Simulation summary

At the PBEsol level, tetragonal La2SnN2Se2 in I4/mmm shows a bulk elastic modulus of 96 GPa.